{"compound": "amorphous InGaZnO4 (cooled at 3 K/ps)", "system": "Ga atom (bonded to 4 O; 3.94 Å from the defect) at an O vacancy (charge 0; the missing O was bonded to 2 In and 1 Ga; nearest metals Ga at 1.5 Å, In at 1.8 Å, In at 2.4 Å, Zn at 3.2 Å and Zn at 3.2 Å)", "method": "r²SCAN", "remark": "not checked against measurements; a learned potential made the glass; with the core hole its sign may differ", "initial-state chemical shift of the Ga 1s binding energy from its mean in the defect-free film [eV]": -0.51, "initial-state Ga 1s core-level shift (CLS) from the same atom's binding energy in the pristine structure [eV]": -0.01}